| Formula | Space group | Case | Functional | Result |
|---|---|---|---|---|
| monoclinic Rb2GeS3(11-1) | C2/m | - | r2SCAN | ionization energy 4.71 eV |
| hexagonal Y4GaN3(20-23) | P63/mmc | - | r2SCAN+rVV10 | surface energy 1.69 J/m2 |
| trigonal Ge2Te3 | P-3 | - | r2SCAN+rVV10 | net moment 0.00 μB/atom |
| AcCuGa6 | P4/mmm | - | r2SCAN | energy of formation -0.41 eV/atom |
| rhombohedral ordered ZnTe0.5Se0.5(11-20) | R3m | - | HSE06, as a correction to r2SCAN+rVV10 | ionisation energy by HSE06 at the most stable face 5.56 eV; electron affinity by HSE06 3.98 eV |
| trigonal Ba3FeNb2O9 | P-3m1 | - | r2SCAN | largest atomic moment 3.54 μB; magnetisation 0.23 T; lead of parallel spins over the best other order 7 meV per magnetic atom |
| orthorhombic Lu(SeO3)Cl | Pnma | - | r2SCAN+U, at the ground state's structure | estimated depth of Ce³⁺'s 5d level below the conduction band 0.38 eV |
| LiCu2SbS4 | I-42m | gap: HSE06, wavelength: 589, thickness: 500 | r2SCAN | theoretical Kane energy of the transition across the least direct gap 1.40 eV |